Simulation summary

## dissociation of adsorbed HCHO into adsorbed HCO and adsorbed H on the Si-terminated (021) surface of ZrSi2 (c < a < b setting)
rev-vdW-DF2 results
remark: this method missed its lab check
activation energy (E_a) relative to the adsorbed reactant state: 1.13 eV
TS energy vs. gas-phase reactant: -0.77 eV

## loss of one H atom from adsorbed AlHF2 to the Al/Ru-terminated RuAl(110) surface, leaving AlF2* and H*
RPBE//rev-vdW-DF2 results
remark: the top lies below the separated reactants or products
activation energy (E_a) relative to the adsorbed reactant state: 0.09 eV
TS energy vs. gas-phase reactant: -2.00 eV

## Hf(NH2)Br3* → HfBr3* + NH2* on Hf/N-terminated HfN(100)
rev-vdW-DF2 results
remark: this method missed its lab check
activation energy (E_a) relative to the adsorbed reactant state: 1.50 eV

## reaction Zr(MeCp)2(CH3)* → Zr(MeCp)(CH3)* + (MeCp)* on Al-terminated D023-ZrAl3(110)
RPBE//rev-vdW-DF2 results
remark: the barrier may be far too high, as the path may not begin at the reactant's lowest pose; an earlier saddle may be higher
activation energy (E_a) relative to the adsorbed reactant state: 1.06 eV